When Pb substituting for Au in NbAu2 (P6/mmm) (1 in 18) is calculated with r2SCAN meta-GGA (remark: doubtful), the energy of substitution is 2.06 eV.
We ran BEEF-vdW on the (100) facet of VSnO4 (I41md) (9.8-Å-thick slab) and found that its workfunction is 5.42 eV.
We ran N12 on the (0001) facet of Pd3AuSn2Sb6 (R-3) (7.5-Å-thick slab) and found that its near-Fermi-level density of states (DOS, window half-width ≈ 0.2 eV) is 0.538 states/eV per atom.
When MgCd2Hg2S5 (I-4m2) is calculated with r2SCAN meta-GGA, the formation energy per atom is -0.75 eV atom⁻¹.
When the (100) surface of VZnGa2 (I-4m2) (3.6 Å film) is calculated with DFT (PBEsol) (remark: doubtful: the cells may be in different spin or electronic states, so their differences needn't come from the stated change), the near-Fermi-level density of states (DOS, window half-width ≈ 0.2 eV) is 1.234 states/eV per atom.
We ran OFR2 on a neutral vacancy on the sulfur sublattice (v(S)) (next to 1 Mo and 2 Nb) in Nb2MoVS8 (Pmm2) (24-atom supercell, elemental reference states) (remark: doubtful: it includes the strain energy of another functional's geometry) and found that its E_form is 2.96 eV.
We ran PBEsol+DMFT on the (001) surface of CoNi2 (Immm) (7.3 Å film) and found that its largest local d moment surviving at long times in the paramagnet is 1.130 μB, its largest unscreened (instantaneous) d-shell local moment is 1.696 μB and its quasiparticle mass enhancement is 2.888.
When the (001) facet of AuSn3Sb (P21/c) (5.9-Å-thick slab) is calculated with PBEsol+D3(BJ) (remark: doubtful: it includes the strain energy of another functional's geometry), the surface energy per unit area is 0.72 J m⁻².
We ran r²SCAN+rVV10 on ZnMoN2 (P63/mmc) and found that its m_h* (harmonic average over directions) is 0.800 m₀.
When Mn substituting for Cd (next to 2 S, 1 Se and 1 Te) in Cd6S4SeTe (P1) (1 in 12) is calculated with mBEEF, the net spin magnetisation per cell is 5.001 μB and the highest spin magnetic moment among all atomic sites is 4.431 μB.
When a neutral vacancy on the francium sublattice (V(Fr)) in FrPbCO3F (P-6m2) (28 atoms/cell) is calculated with r2SCAN meta-GGA, the calculated widest band gap in the vicinity of the Fermi level is 3.989 eV and the calculated gap between the highest occupied and lowest unoccupied levels is 0.000 eV.
We ran HSE06 hybrid DFT on the (110) facet of Pb6S5Te (P2/m) (11.0-Å-thick slab) and found that its valence band maximum below the vacuum level is 5.18 eV.
We ran PBEsol+D3 on gallium at the cadmium position (Ga(Cd)) in Cu2CdSiS2Se2 (C2) (1 in every 4 substituted) (remark: doubtful) and found that its net spin magnetisation per cell is 0.064 μB and its highest spin magnetic moment among all atomic sites is 0.019 μB.
When molybdenum at the bismuth position (Mo(Bi)) in Ba2BiTaO6 (R-3) (1 in every 4 substituted) is calculated with DFT (PBEsol), the energy of substitution is -0.60 eV.
When a (10-10) film of Ag2CrO2 (about 10 Å thick, with Au for the outermost Ag) is calculated with DFT (PBEsol) (remark: doubtful), the workfunction is 4.92 eV.
When BaCaGa (P4/nmm) is calculated with DFT-LDA, the near-Fermi-level density of states (DOS, window half-width ≈ 0.4 eV) is 1.237 states/eV per atom.